Simulation summary

Ba5SiO4Br6 (C2/c, #15)
functional: G0W0 from r²SCAN
calculated G₀W₀ gap: 7.01 eV

(21-30)-oriented BaPb3O4 surface (P-62c, #190)
functional: r²SCAN+rVV10
surface energy σ: 0.59 J/m2

TmFe4Si2 (Pnnm), neutral Fe vacancy, Fe-rich
functional: DFT-r2SCAN
formation energy: 1.59 eV

MnO2 (I4/m), face: (1 0 0), u: Mn 0
functional: r²SCAN+U with 0 eV on Mn
OER overpotential: 0.87 V
ΔG(OH* → O*): 2.10 eV
ΔG(*OH): 0.98 eV

PbBi4S7 (Cm, #8)
functional: a fit to the RPA's screening (on r²SCAN's bands)
screening parameter μ: 1.21 Å⁻¹

B2 CoGa (Pm-3m, #221)
functional: DFT-r2SCAN
rms Fermi velocity: 5.49 10⁵ m/s
a-axis plasma energy ħω_p: 4.61 eV
intraband plasma frequency for b-axis polarisation: 4.61 eV
plasma energy along the c direction: 4.61 eV

NaInO2 (R-3m, #166)
functional: HSE06+D3
ΔE_f: -1.80 eV atom⁻¹

(31-1)-oriented Hf2Nb2C3 surface (C2/m, #12)
functional: DFT-r2SCAN
electron work function: 3.79 eV

Hg2Cd3SeS4 (I-4m2, #119)
functional: HSEsol
calculated band gap: 0.95 eV

Sm2B4O9 (P-1, #2)
functional: DFT-r2SCAN
density: 5.62 g/cm3
formation energy with respect to competing phases: 2 meV atom⁻¹

In7CrAs8S32 (C2, #5)
functional: DFT-HSE06
calculated band gap: 2.13 eV

ordered W0.75Mo0.25 (Fm-3m, #225), dilute In solute
functional: DFT-r2SCAN
solution enthalpy ΔH_sol of indium: 1.49 eV
solution energy of In referenced to its chemical potential at saturation: 1.56 eV
misfit volume of In: 3.5 Å³
In–vacancy binding energy: 0.64 eV